Simulation summary

HSE gives HfZrSi4C6 (Cm) a calculated band gap of 1.19 eV.
r²SCAN predicts that Ni₂PdHfSi₄ (Pm, #6) (-2.4% [001] uniaxial strain) (remark: doubtful: it relaxed to a cell whose proportions differ from the given one's by over 8%) has an electronic density of states near the Fermi level (within about 0.2 eV) of 0.397 states/eV per atom, an E_strain of 2.247 meV per atom and a uniaxial stress (tension positive) of -1.983 GPa.
r²SCAN gives V2CrRh5 (Amm2) (Amm2 order with 100% unlike pairs) (remark: not the ground state) an electronic density of states near the Fermi level (within about 0.4 eV) of 0.763 states/eV per atom, a near-EF spin polarization of -4.96 % and a max. atomic spin moment ms of 2.815 μB.
GGA-PBEsol predicts that MnCa₂S₃ (C2/m, #12) (pressure: 2 GPa) has a conduction-band effective mass of 0.59 m_e.
HSE gives Au₅PtRhFe (Pmm2, #25) a net magnetization of 0.57 μB per atom.
MS0 gives CoTaHfSi₂ (I4̄m2, #119) an electronic density of states near the Fermi level (within about 0.2 eV) of 0.457 states/eV per atom, a near-EF spin polarization of -0.45 % and a max. atomic spin moment ms of 1.428 μB.
HSE06+D3 gives C₆H₈N₈O₈ (C2/m, #12) (pressure: 6 GPa) a calculated band gap of 1.40 eV.
GGA-PBEsol predicts that Sn3Zn3Se4Te2 (P3m1) has an enthalpy of formation of -0.29 eV atom⁻¹.
HSE gives NbTaO₅ (Immm, #71) a calculated band gap of 3.20 eV.
SOGGA gives SnSe (P2₁/m, #11) (-1% [100] uniaxial strain) (remark: doubtful) a conduction-band effective mass of 0.20 m_e.
HSEsol+SOC predicts that ScCsH₂P₂O₈ (P2₁/c, #14) (+4.5% [100] uniaxial strain, lateral dimensions fixed) has a calculated Eg^dir of 6.735 eV.
AM05 gives β-WB (-1.6% [010] uniaxial strain) an electronic density of states near the Fermi level (within about 0.2 eV) of 0.384 states/eV per atom and an average electron speed at the Fermi level of 6.698 10⁵ m/s.